With r²SCAN+rVV10, we obtain for the (111) surface of Ca2HfO4 (Pbam) a semilocal electron affinity of 0.97 eV and a semilocal ionisation energy of 5.29 eV. With r2SCAN meta-GGA, we obtain for a (01-12)-oriented surface of Sc4In2O9 (P-3c1) a semilocal electron affinity of 1.63 eV and a semilocal ionisation energy of 6.11 eV. With r²SCAN+rVV10, we obtain for a (1 0 3)-oriented surface of Ag3InGa2S6 (I-4) a semilocal electron affinity of 4.60 eV and a semilocal ionisation energy of 5.95 eV. With r2SCAN meta-GGA, we obtain for a (0 0 1)-oriented surface of ordered Sc0.125Al0.875N (Cm) (remark: from the mean of two faces 1.8 eV apart; about 0.4 eV more on a face of like energy) a semilocal electron affinity of 0.89 eV and a semilocal ionisation energy of 5.55 eV. Calculations on a (1 1 0)-oriented surface of La3Si6N11 (P4bm) with r²SCAN+rVV10 (remark: a learned potential puts a cut that couldn't be used 0.34 J/m² lower) yield a semilocal electron affinity of 0.10 eV and a semilocal ionisation energy of 3.53 eV. Calculations on a (1 0 0)-oriented surface of zircon-type YAsO4 (I41/amd) with r2SCAN meta-GGA yield a semilocal electron affinity of 3.25 eV and a semilocal ionisation energy of 8.20 eV. Calculations on the (01-12) surface of LiIn2S3Br (R-3m) with r²SCAN+rVV10 yield a semilocal electron affinity of 4.13 eV and a semilocal ionisation energy of 6.29 eV. With r²SCAN+rVV10, we obtain for a (2 0 -1)-oriented surface of TlCr3S5 (C2/m) (remark: about 0.5 eV more on a face of like energy) a semilocal electron affinity of 4.05 eV and a semilocal ionisation energy of 4.82 eV. Calculations on the (100) surface of K3SbSe3 (P213) with r²SCAN+rVV10 (remark: about 0.7 eV more on a face of like energy) yield a semilocal electron affinity of 1.76 eV and a semilocal ionisation energy of 4.39 eV. Calculations on a (0001)-oriented surface of Nd2TeS2 (P-3m1) with r²SCAN+rVV10 (remark: about 0.8 eV less on a face of like energy; 4f levels left out) yield a semilocal electron affinity of 4.10 eV and a semilocal ionisation energy of 5.92 eV. With r²SCAN+rVV10, we obtain for a (1 0 1)-oriented surface of Ag(C5H5N)(SCN) (P212121) (remark: about 1.2 eV less on a face of like energy) a semilocal electron affinity of 2.67 eV and a semilocal ionisation energy of 5.24 eV. With r²SCAN+rVV10, we obtain for a (1 0 0)-oriented surface of bismuthinite (Bi2S3) a semilocal electron affinity of 4.18 eV and a semilocal ionisation energy of 5.78 eV.